According to rVV10, MoWS$_2$Se$_2$ (P2/m, no. 10) has a K$_0$ of 54 GPa.

At the HISS level, a (010)-oriented surface of ZnCdMg$_2$O$_4$ (Cm, no. 8) (film thickness 8.3 Å) (remark: doubtful: it includes the strain energy of another functional's geometry) shows a surface formation energy of 1.15 J/m2.

At the DFT (PBEsol) level, substitutional Rh on the Zn site (Rh$_{Zn}$) in cubic ZnTe (site fraction 1/16) (remark: doubtful) shows a substitution energy of 2.04 eV.

At the DFT (PBEsol) level, a (010) surface slab of BiPd$_4$Pt (~8 Å thick, indexed on the ordered crystal's axes, outermost Pd replaced by Ni) shows a net magnetization of 0.08 μB per atom.

According to SevenNet-l3i5 (machine-learned potential), the (10-11) surface of LaV6Sn6 (P6/mmm) (8.4 Å film) has a surface formation energy of 1.18 J/m2.

At the HSE06 hybrid DFT level, Cd substituting for In in Ba2RuInO6 (Fm-3m) (1 in 4) (remark: not the ground state; doubtful: it includes the strain energy of another functional's geometry) shows a substitution energy of 3.12 eV.

At the r²SCAN+rVV10 level, substitutional Ge on the Sb site (Ge$_{Sb}$) in Sr$_4$SbP$_2$ (I$\bar{4}$2d, no. 122) (site fraction 1/4) shows a substitution energy of 1.68 eV.

According to r2SCAN meta-GGA, the neutral Pd vacancy (V$_{Pd}$) (site 3 of 3) in NiPd$_3$Ge$_4$ (Pm, no. 6) (supercell of 32 atoms) has a mean outward relaxation of the nearest neighbours around the defect of -0.051 Å and a largest atomic shift in the host crystal of 0.115 Å.

According to DFT (PBEsol), Mg$_2$CdO$_3$ (Cmc2$_1$, no. 36) has an effective mass of electrons of 0.29 m0.

According to HSEsol, a (101)-oriented surface of Ga$_4$Mn$_2$Y (I4/mmm, no. 139) (film thickness 12.1 Å) has an average DOS within approximately ±0.2 eV of the Fermi level of 0.360 states/eV per atom, a spin polarization P close to the Fermi level of -34.99 % and a maximum site-projected spin moment of 4.390 μB.

According to vdW-DF2, a (100)-oriented surface of Cu$_{13}$Ni$_2$ (P$\bar{1}$, no. 2) (film thickness 8.1 Å) (remark: doubtful: it includes the strain energy of another functional's geometry) has a surface formation energy of 1.40 J/m2.

At the HSE06 hybrid DFT level, a neutral Hf interstitial (Hf$_{i}$) in ZrHf$_3$Mg$_3$ (P6$_3$/m, no. 176) (pure-element reservoirs, 28-atom supercell) (remark: doubtful: it includes the strain energy of another functional's geometry) shows an energy of formation of 2.34 eV.